DFT results

At the PBE0-D3(BJ)//ωB97X-D3(BJ) level, gaseous AuF (name: gold monofluoride) (remark: not checked against measurements) shows a vertical electron affinity of 2.09 eV, an adiabatic electron affinity of 2.18 eV and an anion vertical detachment energy of 2.42 eV.

According to RPBE//rev-vdW-DF2, RhCl3* + AlCl2* → AlCl3* + RhCl2* on RhAl(110) (Al/Rh termination) (remark: the path may rise further; only an estimate, as no saddle converged) has an activation barrier from the separately adsorbed reactants of 0.39 eV.

At the harmonic transition-state theory on optB88-vdW//rev-vdW-DF2 level, AlH(CH3)(a) → Al(CH3)(a) + H(a) on IrAl(110)-Al/Ir (remark: the same calculation in rev-vdW-DF2 missed its lab check on barriers; a bond is so stretched that an adsorbate may be little more than its pieces) shows a log10 of the forward rate constant in s⁻¹ (200 °C) of 11.7, a log10 of the forward rate constant in s⁻¹ (300 °C) of 12.0 and a log10 of the forward rate constant in s⁻¹ (400 °C) of 12.2.

At the r²SCAN with HSE06 band edges + a hydrogenic model with r²SCAN's band mass level, Ge substituting for In in indium nitride (growth conditions Δμ_Ge = -0.1 eV and Δμ_In = 0 eV, measured from the elemental solids or gases) (remark: an unsure finite-size correction; not checked against measurements) shows a formation energy with Fermi level at valence band top (charge 0) of -1.03 eV.